First-principles data

When potassium manganese indium oxide (K2MnIn2O6) (space group C2/m) is calculated with r2SCAN+U, the mean Bader charge (K) is 0.85 e, the mean Bader charge (Mn) is 1.99 e, the mean Bader charge (In) is 1.89 e and the mean Bader charge (O) is -1.25 e.
When strontium holmium rhenium oxide (Sr2HoReO6) (space group Fm-3m) is calculated with r²SCAN, the colour CIELAB (L*) is 39, the colour CIELAB (a*) is -1, the colour CIELAB (b*) is -6 and the colour CIELAB (C*) is 7.
When C9H7NO4 (space group P2_1) is calculated with r2SCAN+rVV10 shifted to the HSE06 gap, the refractive index at 589 nm (at 19° from a) is 1.65, the refractive index at 589 nm (along b) is 2.01 and the refractive index at 589 nm (at 11° from c) is 2.27.
When cesium potassium rhenium oxide (CsKRe2O8) (space group R-3m) is calculated with r2SCAN shifted to the HSE06 gap, the refractive index at long wavelengths is 1.79, the electronic permittivity is 3.19, the refractive index at 589 nm is 1.82, the birefringence at long wavelengths is 0.007, the birefringence at 589 nm is 0.008 and the Abbe number is 34.
When cesium copper iridium oxide (Cs2Cu2IrO6) (space group R-3m) is calculated with r²SCAN, the sizes of spin moments (with spin-orbit coupling, Cu) is 0.28 μB.
We ran r²SCAN on magnesium rhodium tin boride (Mg2Rh5SnB2) (space group P4/mbm) and found that its unscreened plasma energy of free electrons is 2.76 eV, its least unscreened plasma energy over polarisations is 2.47 eV, its lowest plasmon is 16.91 eV, its sunlight absorbed by an opaque piece is 47 %, its daylight through a 10 nm film is 26 % and its width of hyperbolic range is 0.00 eV.
We ran r2SCAN shifted to the HSE06 gap on lithium tantalum oxide (LiTaO2) (space group P6_3/mmc) and found that its refractive index at 589 nm (across c) is 3.17 and its refractive index at 589 nm (along c) is 2.10.
We ran r²SCAN on Sc6As3P2Se (space group C2/m) and found that its resistivity times mean free path along worst axis is 39.2 ×10⁻¹⁶ Ω m².
When NbFeP2 (space group Pnma) is calculated with r²SCAN, the bulk modulus is 161 GPa.
When Tl3Y2PuSe6 (space group C2/m) is calculated with r2SCAN+rVV10, the effective density of valence states at 300 K is 4.2e+20 per cm³, the distance to the next valence band of its spin is 0.05 eV and the distance to the valence top of the other spin is 0.02 eV.
When Ca6AgZn (space group I4/mmm) is calculated with r²SCAN, the mean Bader basin volume (Ca) is 29.1 Å³, the mean Bader basin volume (Ag) is 47.1 Å³ and the mean Bader basin volume (Zn) is 46.8 Å³.
When Zr3NiCuAuAl3 (space group P-6) is calculated with r²SCAN, the permittivity at 633 nm (ε1) is 0.13 and the permittivity at 633 nm (ε2) is 22.
When C15 YRh2 is calculated with r²SCAN, the colour CIELAB (L*) is 83, the colour CIELAB (a*) is 5, the colour CIELAB (b*) is 0.00 and the colour CIELAB (C*) is 5.
We ran r²SCAN on uranium nickel silicide (UNi2Si2) (space group I4/mmm) and found that its permittivity at 633 nm (ε1) is -1.4 and its permittivity at 633 nm (ε2) is 16.
When scandium oxychloride (ScOCl) (space group Pmmn) is calculated with r2SCAN + spin-orbit coupling, the valence spin splitting is 0.00 meV, the valence spin splitting coefficient α is 0.00 eV Å, the conduction spin splitting is 0.00 meV and the conduction spin splitting coefficient α is 0.00 eV Å.
We ran r²SCAN on hafnium zirconium nitride (Hf2ZrN) (space group Cmmm) and found that its field gradient Vzz (Hf) is 29.4 ×10²¹ V/m², its field gradient's asymmetry (Hf) is 0.26, its quadrupole coupling size (Hf) is 2397 MHz, its highest NQR line (Hf) is 510 MHz, its field gradient Vzz (Zr) is -4.42 ×10²¹ V/m² and its field gradient's asymmetry (Zr) is 0.08.